Simulation summary

When tetragonal Ta2Au in No. 139 is calculated with r2SCAN meta-GGA, the field gradient Vzz (Au) is -28.1 ×10²¹ V/m² and the field gradient's asymmetry (Au) is 0.00. We ran r2SCAN + spin-orbit coupling on hexagonal Zr3Fe2Zn3 in No. 189 and found that its orbital moments (spins along c, Zr) is -0.014 μB, its orbital moments (spins along c, Fe) is 0.038 μB and its orbital moments (spins along a, Zr) is -0.011 μB.